Simulation summary

1. tetragonal ZrPt₂Cu (space group I4/mmm): EAM (force field) (remark: doubtful: it relaxed to a cell whose proportions differ from the given one's by over 8%; without LO-TO splitting) highest phonon wavenumber at q = 0 (without LO–TO splitting) 224 cm^-1
2. IrCuC4 (space group Cmmm): HSE06 (remark: without LO-TO splitting) highest phonon wavenumber at q = 0 (without LO–TO splitting) 763 cm^-1
3. triclinic NaMnPO₅ (space group P-1): MACE-MPA-0 (machine-learned potential) (remark: without LO-TO splitting) highest phonon wavenumber at q = 0 (without LO–TO splitting) 904 cm^-1
4. hexagonal NaMg₅ (space group P6/mmm): BLYP (remark: without LO-TO splitting) highest phonon wavenumber at q = 0 (without LO–TO splitting) 319 cm^-1